Computed values

Al3 Ti1 [I4/mmm, tetragonal], aluminum-on-titanium antisite, D0₂₂ phase
functional: RPBE + dilute-defect thermodynamics
remark: not checked against measurements
Arrhenius formation energy at 300 °C at exact stoichiometry: 1.22 eV
apparent defect formation energy at 300 °C, 0.2 at.% excess Al: 0.00 eV
apparent defect formation energy at 300 °C, 0.2 at.% excess Ti: 2.45 eV

bare Si(100), with buckled dimers (p(2×2)), surface Si atom (bonded to 3 Si, and to Pt of the adsorbate; 0.2 Å below the adsorbate-free surface's top heavy atom) beside intact adsorbed Pt(MeCp)Me3, coverage 0.85 per nm²
functional: r2SCAN ΔSCF on r2SCAN+rVV10 geometries
remark: its lab check passed, but had no case like this; partly dissociated, with a bond stretched by over 18%; at best metastable, as a reacted form is lower
Si 2p3/2 XPS peak position on a binding-energy scale zeroed at the adsorbate-free surface's vacuum level and calibrated with one measured line: 103.87 eV
ΔBE(Si 2p3/2) vs. the substrate peak: -0.38 eV
Si 2p3/2 XPS shift due to initial-state effects, measured from the substrate's own peak: -0.39 eV
relaxation contribution to the Si 2p3/2 chemical shift with respect to the substrate peak: 0.01 eV

bare a-InGaZnO4, intact adsorbed ZrCl4, coverage 0.86 × 10¹⁴ cm⁻²
functional: r2SCAN on r2SCAN+rVV10 geometries
remark: one small patch, and a learned potential made the glass
E_vac(with adsorbate) − E_vac(without adsorbate): 0.40 eV

(111) face of germanium capped with hydrogen atoms, reaction GeH3(g) + H* → GeH4(g) (abstraction by a radical) at a surface Ge atom, 1.25 nm² surface cell
functional: rev-vdW-DF2//r2SCAN+rVV10
remark: r2SCAN+rVV10 missed its lab check on barriers
forward reaction barrier from the adsorbed state: 0.15 eV
ETS − E(separated reactants): -0.01 eV
reverse activation energy from the adsorbed products: 0.80 eV
max(Ej − Ei) over all states i and later states j of the reaction path, including the desorbed state: 0.15 eV